R3m InGaZnO4 with 25% of the In atoms replaced by Ta (3.1×10²¹ cm⁻³), crystal with Ga and Zn in separate layers, periodic array of neutral dopants, at the undoped r2SCAN lattice, no spin-orbit coupling by LAK on r2SCAN geometries (remark: not checked against measurements) => mean energy of the second-lowest majority-spin Ta d level in the conduction band (above the valence band edge) 4.22 eV, bottom of the second-lowest majority-spin Ta d level in the conduction band (above the valence band edge) 3.89 eV, top of the second-lowest majority-spin Ta d level in the conduction band (above the valence band edge) 4.59 eV, filling of the second-lowest majority-spin Ta d level in the conduction band 0.0 %, share on Ta of the second-lowest majority-spin Ta d level in the conduction band 64 %
(0001) face of beta-Si3N4 bearing 6.0 NH2 and 6.0 NH species per square nanometre, N atom (bonded to 2 C and Al; accepting an H bond from N; one of 3 alike) of intact adsorbed Al(NMe2)3, coverage 0.67 per nm² by r2SCAN ΔSCF on r2SCAN+rVV10 geometries (remark: its lab check passed, but had no case like this) => N 1s core-electron binding energy (CEBE) from the adsorbate-free substrate's vacuum level on a scale anchored to one measured line 401.22 eV, N 1s relative binding energy (substrate line set to zero) 0.80 eV, ΔBE_initial(N 1s) vs. substrate peak 0.09 eV, N 1s final-state shift vs. the substrate line 0.71 eV
product complex (PC) for the ligand exchange HfF4(g) + Al(C2H5)3(g) → Hf(C2H5)F3(g) + Al(C2H5)2F(g), singlet by ωB97X-D3(BJ) => hafnium–fluorine distance for the bond that the reaction cleaves 2.14 Å, Hf-F MBO (bond broken on reaction) 0.43, aluminum–carbon distance for the bond that the reaction cleaves 4.37 Å, Al-C MBO (bond broken on reaction) 0.00, r_Hf–C (bond formed during the reaction) 2.19 Å, Mayer bond order of the new Hf–C bond made by the reaction 1.04
HfO2/SiO2 on Si0.75Ge0.25(001) strained to Si, Ge atom (bonded to 2 Si at 2.38 to 2.39 Å and 2 Ge at 2.41 to 2.42 Å; 7.3 Å into the Si0.75Ge0.25 from the Si0.75Ge0.25/SiO2 interface at the channel's upper face) in a stack by r2SCAN ΔSCF on HSE06 geometries (remark: atoms' shifts narrowly missed their lab check; one small model of the interface; the alloy is an ordered stand-in) => ΔEB(Ge 2p) referenced to the average line position inside the Si0.75Ge0.25 -0.01 eV
B at the symmetric (10-13)[1-210] tilt GB in Ru (hcp), interstitial, 2.25 solute atoms per nm² by r2SCAN + Landauer transport (remark: this method missed its lab check on pure metals' clean boundaries; may not be converged) => solute contribution to the specific grain boundary resistance 0.032 fΩ m², Sharvin-corrected specific resistance 0.351 fΩ m², R̄ 38.1 %, Landauer–Büttiker conductance per unit area 1.088 ×10¹⁵ S/m²
β′-AgZn, averaged over orientations, single crystal with fully diffuse surfaces by PBEsol + a Boltzmann size-effect model (remark: not checked against measurements; its bulk resistivity comes from a calculation that missed its lab check) => ρ_film (5 nm, 295 K) 12.6 μΩ cm, ρ_film (10 nm, 295 K) 9.05 μΩ cm, ρ_film (20 nm, 295 K) 7.12 μΩ cm, ρ_film (50 nm, 295 K) 5.93 μΩ cm
perovskite (SrHfO3)_8 containing 1 Hf-site Nb and 1 O-site N, lowest arrangement found, stress-free, space group P1 by DD-PBE0 on r2SCAN+rVV10 geometries (remark: not checked against measurements) => theoretical band gap Eg 4.8 eV
free-electron attachment to vapor-phase AlH2(OH2) releasing one hydrogen atom and leaving AlH(OH2)⁻ as a loosely bound adduct of its fragments by ωB97M-V//ωB97X-D3(BJ) (remark: not checked against measurements) => thermochemical reaction threshold ΔE(0 K) 2.07 eV
single Na atom on free-standing ML 1H-MoS2 with one empty S column by HSE06+rVV10 on r2SCAN+rVV10 geometries (remark: not checked against measurements) => Eb for penetration through the sheet, from the landing site 5.97 eV
Si–C bond-breaking reaction of Si(CH2SiH3)2F-CH2SiH3 (a cluster modeling SiC or SiCO) with HF2⁻ in water, 3 further explicit waters, etchant at 1 mol/L, direct path with no adduct by ωB97M-V/SMD//B3LYP-D4 (remark: this method missed its lab check; the change with temperature is unreliable; B3LYP-D4 and ωB97M-V disagree, so the saddle may be misplaced) => largest free energy barrier at 80 °C measured from the reactants or any preceding minimum 163.3 kJ/mol, log10(k_Eyring/s⁻¹) per bond at 80 °C with 1 mol/L etchant -11.3
reaction Ti(CH3NCH2)(N(CH3)2)3* → Ti(N(CH3)2)3* + CH3NCH2* on Al-terminated Al3Ti(110) by rev-vdW-DF2 (remark: this method missed its lab check; the barrier may be too low, as DFT didn't follow the whole path) => transition-state energy relative to the adsorbed reactant 0.60 eV
InGaZnO4 (amorphous, quench rate = 270 K/ps), O atom (bonded to 1 In, 2 Ga and 1 Zn at 1.84 to 2.29 Å), defect-free, quenched sample 1 by DFT-r2SCAN (remark: such values missed their lab check; a learned potential made the glass) => ¹⁷O quadrupolar coupling constant C_Q -1.93 MHz, asymmetry ηQ of the quadrupole coupling tensor 0.24
the sublimation Zn4(OCH2tBu)4(Et)4(s) → Zn4(OCH2tBu)4(Et)4(g), molecular crystal, space group P42/n, 2 formula units per primitive cell by rev-vdW-DF2 (remark: this method missed its lab check on differences between like compounds; this functional's sublimation energies depend on the pseudopotentials) => E_sub (no ZPE or thermal corrections) 179.6 kJ/mol, enthalpy of sublimation at 298 K 177.8 kJ/mol, E(unrelaxed isolated molecule) − E(crystal per molecule) 183.7 kJ/mol, ΔE_relax (isolated molecule, crystal geometry → optimized geometry) -4.2 kJ/mol
Si(110) saturated with one H on every outermost Si atom, reaction Si-H* + MoO2Cl2 → Si-MoO2Cl* + HCl (ligand exchange on a hydrogen-ended surface), 1.25 nm² cell by HSE06-D3(BJ)//r2SCAN+rVV10 with a ωB97M-V cluster correction (remark: not checked against measurements) => adsorption energy before reaction (negative if bound) -0.45 eV, net reaction energy including product desorption, from separated reactants to separated products 0.57 eV, reaction energy excluding product desorption (separated reactants to adsorbed products) 0.41 eV, ΔE_des of the gaseous product 0.16 eV
a-InGaZnO (In:Ga:Zn = 10:1:1), nearest metal to an H on metal at an O vacancy holding one H (charge -1; with two electrons trapped on metals) by LAK ΔSCF on r2SCAN geometries (remark: not checked against measurements; a learned potential made the glass; without the cell's charged background, about 0.2 eV higher per unit of positive charge; most sites may ionize in a larger cell; some sites include a lasting rearrangement of the glass; most sites are probably less stable than at charge +1) => avg. ΔBE(In 3d) (7 In sites, vs. mean In BE of the defect-free film) 0.14 eV, lowest In 3d binding energy shift among 7 In sites with respect to the In average in the defect-free film -0.02 eV, highest indium 3d binding-energy shift among the 7 sites occupied by indium, with that element's mean in the defect-free film taken as zero 0.37 eV
TiN(111) with a complete O monolayer at the would-be N positions and 1/3 ML of H bound to O, N atom (in C6H20N3Sn, which has no bond to the surface; bonded to H, 2 C and Sn; donating an H bond to O; one of 2 alike) of reacted Sn(NMe2)4 (split into C6H20N3Sn (with H2 from the slab, with no bond to the surface) and C2H7N (with H from the slab, with no bond to the surface)), coverage 1.08 per nm² by PBEsol ΔSCF on r2SCAN+rVV10 geometries (remark: its lab check passed, but had no case like this; an idealized termination; other products may be lower; the hole is probably overscreened in this small cell) => N 1s binding energy (referenced to the Fermi level, calibrated to one measured line) 400.35 eV, N 1s relative binding energy (substrate line set to zero) 2.92 eV